{"compound": "TiH2(BH4)", "space_group": "Pban, No. 50", "method": "r2SCAN+D4", "remark": "the magnetic order is undecided", "largest local moment [Bohr magnetons]": 0.62, "saturation magnetization [T]": 0.24, "abs((N_↑ − N_↓)/(N_↑ + N_↓)) at E_F [%]": 88, "energy of the lowest non-ferromagnetic order relative to the ferromagnetic state [meV per magnetic atom]": 1}
{"compound": "MnZn2", "space_group": "Fd-3m, No. 227", "method": "DFT (r2SCAN)", "largest local moment [Bohr magnetons]": 4.08, "saturation magnetization [T]": 0.00, "abs((N_↑ − N_↓)/(N_↑ + N_↓)) at E_F [%]": 0.0, "energy of the lowest non-ferromagnetic order relative to the ferromagnetic state [meV per magnetic atom]": -71}
{"compound": "NiSn(BO3)2", "space_group": "R-3, No. 148", "method": "DFT (r2SCAN)", "remark": "the magnetic order is undecided", "largest local moment [Bohr magnetons]": 1.70, "saturation magnetization [T]": 0.00, "energy of the lowest non-ferromagnetic order relative to the ferromagnetic state [meV per magnetic atom]": 0.0}
{"compound": "Ti2FeCo", "space_group": "Fm-3m", "method": "DFT (r2SCAN)", "largest local moment [Bohr magnetons]": 1.46, "saturation magnetization [T]": 0.21, "abs((N_↑ − N_↓)/(N_↑ + N_↓)) at E_F [%]": 56}
{"compound": "Na2FeCl4", "space_group": "Pbam, No. 55", "method": "r2SCAN+U", "largest local moment [Bohr magnetons]": 3.61, "saturation magnetization [T]": 0.00, "energy of the lowest non-ferromagnetic order relative to the ferromagnetic state [meV per magnetic atom]": -1}
{"compound": "GdNi2As2", "space_group": "P4/nmm, No. 129", "method": "DFT (r2SCAN)", "remark": "the magnetic order is undecided", "largest local moment [Bohr magnetons]": 7.06, "saturation magnetization [T]": 0.00, "abs((N_↑ − N_↓)/(N_↑ + N_↓)) at E_F [%]": 0.0, "energy of the lowest non-ferromagnetic order relative to the ferromagnetic state [meV per magnetic atom]": -3}
{"compound": "CdFeF4", "space_group": "P21/c, No. 14", "method": "r2SCAN+U", "largest local moment [Bohr magnetons]": 3.47, "saturation magnetization [T]": 0.00, "energy of the lowest non-ferromagnetic order relative to the ferromagnetic state [meV per magnetic atom]": -10.8}
{"compound": "Mn2Fe4AlS8", "space_group": "C2, No. 5", "method": "DFT (r2SCAN)", "remark": "the magnetic order is undecided", "largest local moment [Bohr magnetons]": 4.04, "saturation magnetization [T]": 0.00, "abs((N_↑ − N_↓)/(N_↑ + N_↓)) at E_F [%]": 0.0, "energy of the lowest non-ferromagnetic order relative to the ferromagnetic state [meV per magnetic atom]": -247.5}